Computed values

GLLB-SC predicts that Cd3ZnSe4 [P3m1] (+4.5% shear strain between [11-20] and [1-100]) has a directionally averaged hole effective mass (harmonic mean) of 0.285 m_e. GW (G₀W₀@PBE) gives cubic strontium titanium oxide [Pm3̄m, no. 221] a calculated smallest direct gap of 3.582 eV. When it is measured, the smallest direct gap is 3.75 eV (cubic perovskite). DFT-PBEsol predicts that Sc2AlN3 [Immm] (remark: doubtful: it includes the strain energy of another functional's geometry) has a formation energy from the elements of -1.73 eV atom⁻¹. revTPSS gives sodium iron oxide (Na₄FeO₃) [Cc, no. 9] (under uniaxial strain of +2% in the [001] direction, other dimensions fixed) a calculated band gap Eg of 0.65 eV. DFT-PBEsol gives a two-dimensional structure of vanadium tin selenide (VSnSe₄) (uniaxial strain εyy = -1%, y in-plane and ⊥ shortest lattice vector) a lateral strain ε_lat (in-plane) of 0.252 %. PBE+D3(BJ) gives the Li-Ba-Bi compound LiBaBi [P6̄2m, no. 189] a calculated smallest direct gap of 0.504 eV. LAK predicts that strontium bismuth tantalum oxide (Sr₂BiTaO₆) [P4/mmm, no. 123] has a density of states N(E) averaged over approximately EF ± 0.2 eV of 0.086 states/eV per atom. rVV10 predicts that SnGeSb4Te8 [R-3m] (+0.8% uniaxial strain along [11-20]) has an atomic volume of 33.4 Å3/atom. DFT (LDA) gives GeSi₂O₆ [C2, no. 5] (under uniaxial strain of +1.6% in the [001] direction, other dimensions fixed) an E_strained − E_unstrained of 1.172 meV per atom and a uniaxial tensile stress (negative in compression) of 1.847 GPa. DFT-r2SCAN gives copper indium aluminum oxide (Cu₂InAlO₄) [Imm2, no. 44] (+1% biaxial strain parallel to (100)) a calculated smallest direct gap of 1.224 eV. GFN1-xTB (tight binding) predicts that SnGe3 [Cm] has an atomic volume of 26.1 Å3/atom. DFT-PBE gives barium lead zirconium oxide (BaPbZr₂O₆) [Amm2, no. 38] a lattice parameter a of 8.418 Å, a cell length b of 5.952 Å, a unit cell dimension c of 6.029 Å, a ρ of 6.848 g/cm^3 and a mean nearest-neighbour (NN) spacing of 2.183 Å.